compound & space group & method & result \\
\hline
monoclinic C$_{15}$H$_{10}$O$_6$Zn & P2/c, No. 13 & r²SCAN+rVV10 & Zn 3d electron count per atom (filled states) 9.9; barycentre of the filled part of the Zn 3d band referenced to the valence band edge E$_v$ -4.29 eV; H 1s electron count per atom (filled states) 0.6; barycentre of the filled part of the H 1s band referenced to the valence band edge E$_v$ -5.56 eV; C 2p electron count per atom (filled states) 2.7; barycentre of the filled part of the C 2p band referenced to the valence band edge E$_v$ -4.51 eV \\
hexagonal CaMg$_2$Al$_6$O$_{12}$ & P$\bar{6}$, No. 174 & r²SCAN & G 137 GPa; Young's modulus 340 GPa; Poisson's ratio σ 0.24; D$_{calc}$ 3.96 g/cc; bulk modulus 217 GPa; universal anisotropic index 0.19 \\
monoclinic Rh$_6$B$_2$P & C2/m, No. 12 & r²SCAN & unscreened plasma frequency 4.96 eV; √⟨v_F²⟩ 5.71 ×10⁵ m/s; resistivity–mean free path product (ρλ) 12.1 ×10⁻¹⁶ Ω m²; minimum unscreened plasma frequency 4.58 eV; maximum plasma energy ħω_p 5.59 eV; resistivity scaling figure of merit ρλ for the best axis 9.91 ×10⁻¹⁶ Ω m² \\
Sr2AgBiO6 & P21/c & r²SCAN & Ag 4d electron count per atom (filled states) 9.1; barycentre of the filled part of the Ag 4d band referenced to the valence band edge E$_v$ -3.78 eV; Bi 6s electron count per atom (filled states) 1.0; barycentre of the filled part of the Bi 6s band referenced to the valence band edge E$_v$ -8.48 eV; Bi 6p electron count per atom (filled states) 1.1; barycentre of the filled part of the Bi 6p band referenced to the valence band edge E$_v$ -3.48 eV \\